Calculated properties

crystal	symmetry	system	method	remark	result
CaIrO4	P21/c	(010) surface, 10.3 Å film	GGA-PBEsol	doubtful: the cell isn't fully relaxed	net moment 0.1 μB per atom
MgHfTiO5	Cmc21	-	r2SCAN-L	-	computed band gap 3.3 eV
K₆MnTe₄	P6₃mc	neutral manganese on the tellurium site (MnTe) (7-fold site), calculated in a cell of 44 atoms	r2SCAN meta-GGA	-	largest shift of a host atom 0.372 Å
C₃NbTaV	P3m1	-	GGA-PBEsol	-	density of states within about 0.4 eV of the Fermi level 0.414 states/eV per atom
BaN₃W	C2/m	phosphorus substitutional on nitrogen (PN) (next to 1 N), 1-in-18 replacement	r2SCAN meta-GGA	-	substitution energy 0.2 eV
CuNi₂Ti	P4/mmm	neutral titanium on the nickel site (TiNi), calculated in a cell of 32 atoms	AM05	-	density of states within about 0.4 eV of the Fermi level 0.658 states/eV per atom; spin polarisation near the Fermi level 3.86 %; net spin moment of the cell 1.766 μB; largest spin moment on one atom 0.618 μB
Mg₃Ru₂Y₄	P2/m	(110) face, 13.6 Å thin film	SG4	-	density of states within about 0.2 eV of the Fermi level 0.810 states/eV per atom
BaBiBrCa	R3̄m	(101̄1) face, 13.5 Å thin film	HSE06 hybrid DFT	-	electron affinity 1.8 eV
Fe3ZnC	Pm-3m	-	r2SCAN+rVV10	-	density of states within about 0.4 eV of the Fermi level 0.794 states/eV per atom; spin polarisation near the Fermi level -56.77 %; largest spin moment on one atom 2.384 μB
Pt₅Se₆Te₄	P3̄m1	niobium substitutional on platinum (NbPt) (next to 3 Se and 3 Te), 1-in-20 replacement	HSE06+D3(BJ)	doubtful: it includes the strain energy of another functional's geometry	substitution energy 0.6 eV
Mg₃Si₂	P4₃2₁2	-	MS-PBEl	doubtful: it includes the strain energy of another functional's geometry	energy of formation 0.0 eV per atom
FeHf₄	I4/m	(100) face, 7.7 Å thin film	MGGAC	-	work function 3.6 eV
SrPtAl2Si	I4mm	neutral Pt-on-Al antisite, 25-atom cell, from the pure elements	vdW-DF	doubtful: it includes the strain energy of another functional's geometry	defect formation energy -0.3 eV
ZrPd2Si2	Cmc21	(010) surface, 5.6 Å film	r2SCAN meta-GGA	-	density of states within about 0.2 eV of the Fermi level 0.423 states/eV per atom
BiSe₄Te	P2/m	isolated sheet, 4 ML	mTASK	-	density of states within about 0.2 eV of the Fermi level 0.530 states/eV per atom
Mg3CdSn2O8	C2/m	neutral Sn vacancy, 28-atom cell, from the pure elements	MACE-MPA-0 (machine-learned potential)	-	defect formation energy 9.3 eV